Within PBEsol ΔSCF on r²SCAN geometries, the Si–vacancy complex (Si_{In}–V_{In}) in zinc-blende InP (charge -2, atom: P with 3 In at 2.52 to 2.53 Å, 2.2 Å from the defect) (remark: such values missed their lab check, which had only other elements; one k-point can split like atoms by about 0.3 eV) is found to have a ΔBE(P 2p) vs. defect-free bulk of -0.97 eV.